DFT results

crystal & case & functional & remark & result \\
\hline
Al(N(CH3)2)F/Ni2Al3(10-11) (Al termination) & - & rev-vdW-DF2 & - & shortest bond from adsorbate Al to surface Al 2.64 Å; shortest bond from adsorbate N to surface Al 1.99 Å; Al-N bond length within the adsorbate 1.98 Å; C-N bond length within the adsorbate 1.48 Å; Al-F bond length within the adsorbate 1.69 Å \\
Al(CH3CH(CH2)CH3)2(iPr-amd) adsorbed on Al-terminated NiAl(100) & iPr-amd: N,N'-diisopropylacetamidinate & rev-vdW-DF2 & - & shortest bond from adsorbate Al to surface Al 2.69 Å; shortest bond from adsorbate C to surface Al 2.14 Å; shortest bond from adsorbate N to surface Al 2.02 Å; longest Al-C bond length within the adsorbate 2.12 Å; longest C-C bond length within the adsorbate 1.56 Å; longest C-N bond length within the adsorbate 1.55 Å \\
Al(CH3)2 adsorbed on Al-terminated RuAl(100) precovered with 5.6 Cl per nm² & 1.07 nm² cell & rev-vdW-DF2 & the search may have missed a lower arrangement of the layer & shortest bond from adsorbate Al to surface Al 2.54 Å; shortest bond from adsorbate Al to surface Ru 2.67 Å; shortest bond from adsorbate C to surface Al 2.19 Å; longest Al-C bond length within the adsorbate 2.10 Å; longest C-H bond length within the adsorbate 1.11 Å \\
Al(C2H5)3 coadsorbed with a pre-existing Cp adlayer (2.5 per nm²) on Al/Sc-terminated Al3Sc(111) & 2.03 nm² of surface per periodic cell & rev-vdW-DF2 & the surface itself rearranges & shortest bond from adsorbate Al to surface Al 2.98 Å; shortest bond from adsorbate Al to surface Sc 3.08 Å; shortest bond from adsorbate C to surface Sc 2.70 Å; shortest bond from adsorbate H to surface Sc 2.24 Å; longest Al-C bond length within the adsorbate 2.05 Å; longest C-C bond length within the adsorbate 1.54 Å \\
Al(C2H5)3 on Al-terminated Al3Ta(110) with 17.2 preadsorbed Al atoms per nm² & 1.4 nm² of surface per periodic cell & rev-vdW-DF2 & - & shortest bond from adsorbate Al to surface Al 2.87 Å; longest Al-C bond length within the adsorbate 2.02 Å; C-C bond length within the adsorbate 1.53 Å \\
atomic Al adsorbed on Al/Rh-terminated RhAl(110) precovered with 5.9 Al(CH3) per nm² & 1.01 nm² of surface per periodic cell & rev-vdW-DF2 & - & shortest bond from adsorbate Al to surface Al 2.58 Å; shortest bond from adsorbate Al to surface Rh 2.61 Å \\